DFT results

We ran r2SCAN+rVV10 on a free-standing (100) film of 6 cation layers cut from antipolar orthorhombic (Pbca) ZrO2 (indexed on a 10.1 × 5.3 × 5.1 Å cell, bare) (remark: not checked against measurements) and found that its surface energy per unit area (mean of both faces) is 2.12 J m⁻², its total energy relative to the bulk m-phase (P21/c) is 610.7 meV per cation, its energy of the uncleaved crystal above the bulk monoclinic phase (space group P21/c) is 21.0 meV per cation and its absolute electrostatic potential energy difference between the vacuum regions on either side of the slab is 0.00 eV. We ran LDA on r2SCAN+rVV10 geometries on a free-standing (001) film of 6 cation layers cut from monoclinic (P21/c) Hf0.5Zr0.5O2 (Hf and Zr in alternate planes, with 2 × (O replaced by NH) on each face per 27 Å² cell) (remark: not checked against measurements) and found that its surface energy per unit area (mean of both faces, relative to the crystal and free NH3 and H2O at 0 K) is 2.99 J m⁻², its relative energy (references: monoclinic P21/c bulk, free NH₃ and free H₂O, 0 K) is 828.2 meV per cation, its energy of the uncleaved crystal above the bulk monoclinic phase (space group P21/c) is 0.3 meV per cation and its ΔE per O → NH substitution vs. the bare slab (NH₃ in, H₂O out, negative if favorable) is 0.902 eV. We ran r2SCAN+rVV10 on a free-standing (100) film of 4 cation layers cut from polar orthorhombic (Pca21) HfO2 (polar axis c, with 2 H2O taken up on each face per 25 Å² cell) (remark: this method missed its lab check) and found that its surface energy per unit area (mean of both faces, relative to the crystal and free H2O at 0 K) is -0.05 J m⁻² and its E_ads per H₂O on the clean slab (negative if exothermic) is -1.567 eV. When the (113) face of orthorhombic titanium disilicide (TiSi₂) (space group Fddd) (outer planes as cut: Si/Ti/Ti/Si at depths of 0.0/0.2/0.8/1.0 Å, axes: 4.8 × 8.3 × 8.5 Å) is calculated with RPBE//rev-vdW-DF2 (remark: not checked against measurements; the surface reconstructs far from this termination), the surface energy per unit area (at mid-range chemical potentials) is 2.08 J m⁻². When a free-standing (10-10) film of 12 cation layers cut from α (corundum, R-3c) Al2O3 (indexed on a 4.8 × 4.8 × 13.0 Å cell, with 3 HCl taken up on each face per 62 Å² cell) is calculated with r2SCAN on r2SCAN+rVV10 geometries (remark: not checked against measurements), the surface energy per unit area (mean of both faces, relative to the crystal and free HCl at 0 K) is 0.85 J m⁻², the energy relative to bulk corundum (α phase, R-3c) and isolated HCl at 0 K is 136.1 meV per cation and the E_ads per HCl on the clean slab (negative if exothermic) is -1.986 eV.